First-principles data

formula	case	functional	remark	result
otherwise H-passivated Si(110) surface	reaction CH3* + H* → CH4(g) (recombinative desorption) at two top atoms that face each other across a trough (Si-CH3 and Si-H), 1.25 nm² cell	transition-state theory on HSE06-D3(BJ)//r2SCAN+rVV10 with a ωB97M-V cluster correction	r2SCAN+rVV10 missed its lab check on barriers	log10 of the rate constant of crossing the barrier in s⁻¹ (from the start of the path, 400 °C) -10.5; log10 of the rate constant of crossing the barrier in s⁻¹ (from the start of the path, 600 °C) -5.1; log10 of the rate constant of crossing the barrier in s⁻¹ (from the start of the path, 800 °C) -1.6; log10 of the rate constant of crossing the barrier in s⁻¹ (from the start of the path, 1000 °C) 0.7
HF-induced splitting of AlCl2(H2O)-AsH2 (AlAs model cluster) at its Al–As bond under aqueous conditions	explicit solvation by 3 extra waters, 1 molar etchant, direct channel, not via an adduct	r2SCAN-D4/SMD//B3LYP-D4	this method missed its lab check; the metal has fewer neighbors than in many solids, so may react far more easily than its film; the metal may hold too few waters; ωB97M-V's barriers on metals are below measured ones	Gibbs energy barrier at 25 °C (largest rise from the reactants or any minimum reached first) 66.5 kJ/mol; log10 of the Eyring rate per bond in s⁻¹ (25 °C, 1 mol/L of etchant) 1.2
bare Co(0001) facet	reaction WCl4* → WCl3* + Cl* (further dissociation; following WCl5 → WCl4* + Cl*; the grafted W is bonded to four Co of the surface), 0.84 nm² cell	transition-state theory on rev-vdW-DF2//r2SCAN+rVV10	not checked against measurements	log10 of the rate constant of crossing the barrier in s⁻¹ (100 °C) 10.0; log10 of the rate constant of crossing the barrier in s⁻¹ (200 °C) 10.6; log10 of the rate constant of crossing the barrier in s⁻¹ (300 °C) 11.0; log10 of the rate constant of crossing the barrier in s⁻¹ (400 °C) 11.3
NH$_{2}$/NH-terminated β-Si$_{3}$N$_{4}$(10$\bar{1}$0) (4.5 NH$_{2}$/nm², 4.5 NH/nm²)	etch step (*N)3Si(NH2) + HCl(g) → (*N)2SiCl(NH2) + *NH (HCl breaking the Si-N back bond), 1.32 nm² cell	RPBE//r2SCAN+rVV10	r2SCAN+rVV10 missed its lab check on barriers; a higher saddle may lie on the way; a proton is already shared or passed in the adsorbed state; the saddle covers only a later part of the step	activation barrier (from the adsorbed state) 2.21 eV
bare α-Al2O3(0001)	C atom (bonded to 3 H and N; C-N 1.45 Å; one of 8 alike) of intact adsorbed Ta(NMe2)5, coverage 0.73 per nm²	PBEsol ΔSCF on r2SCAN+rVV10 geometries	its lab check passed, but had no case like this; partly dissociated, with a bond stretched by over 18%; at best metastable, as a reacted form is lower	core-level C 1s binding energy (from the vacuum level of the adsorbate-free surface, calibrated to one measured line) 290.61 eV
gas-phase reaction Ru(acac)2(CO) + cyclo[NHSiH2NHSiH2] → RuH(cyclo[NSiH2NHSiH2])(acac)2(CO)	second reactant: a molecular model of a silazane ring of two Si; surface modeled: silicon nitride; acac: acetylacetonate	ωB97X-D3(BJ)	the pair has a much lower bound form, so the molecule may stay on the site instead; the product's new H bridges the metal and a ligand's carbon; a structure keeps a stray imaginary mode; a species has a lower, rearranged form; the path may end in a higher isomer of the product	reaction entropy at 298 K and 1 bar -191.6 J/(mol K); zero-point contribution to the reaction enthalpy -0.9 kJ/mol
a-InGaZnO$_{4}$ with 6.9 surface OH sites per nm²	band of the Ga-O stretch of OH bonded to Ga (the higher in wavenumber of 2 such; one mode per cell) at the reacting site before the step O-H* + MoO2Cl2 → O-MoO2Cl* + HCl, 1.2 nm² cell	r2SCAN+rVV10	such values missed their lab check in r2SCAN+rVV10; one small patch, and a learned potential made the glass	harmonic wavenumber 683 cm-1; harmonic wavenumber with D in place of H 668 cm-1
molybdenum at a Σ5 (001) twist grain boundary in face-centered cubic iridium	substituting for Ir, 1.35 solute atoms per nm²	r2SCAN + Landauer transport	this method missed its lab check on pure metals' clean boundaries; may not be converged	specific resistance added to the clean boundary's 0.057 fΩ m²; specific resistance 0.661 fΩ m²; mean electron reflection probability 57.3 %; Landauer conductance per area 0.8664 ×10¹⁵ S/m²